Computed values

* Cu (Fm-3m, #225), vacancy-trapped boron, exposed to B2H6 and H2 at 1 bar each, equilibrium vacancy population, compound formation suppressed: RPBE on rescaled r²SCAN geometries (remark: not checked against measurements) log10 of the boron solubility (atoms per host atom) at 100 °C -18.7, log10 of the boron solubility (atoms per host atom) at 400 °C -7.1
* RhSi (Pnma, #62), B_i defect, in 1 bar B2H6 + 1 bar H2, provided no compound precipitates: RPBE on rescaled r²SCAN geometries (remark: not checked against measurements; beyond the dilute limit, so only a formal value) log10 of the boron solubility (atoms per host atom) at 800 °C -0.8